Computed values

Within MACE-MPA-0+D3(BJ) (machine-learned potential), Cu2O in Pn-3m (+3% uniaxial strain along [111]) is found to have a lowest optical phonon at the zone centre (negative if imaginary) of 49.18 cm⁻¹.
geversite (PtSb2) was studied in vdW-DF2, where its lowest optical phonon at the zone centre (negative if imaginary) equals 65.12 cm⁻¹.